Computed values

Compound  Space group  Theory  Result
CeBiOS$_{2}$  No. 129  r²SCAN+rVV10  saturation magnetisation μ_0M_s 0.085 T; spin polarization ratio at the Fermi level 79 %
ScZr$_{2}$Rh  No. 139  DFT-r2SCAN  average Bader volume of Sc 11.8 Å³; average Bader volume of Zr 22.0 Å³; average Bader volume of Rh 24.9 Å³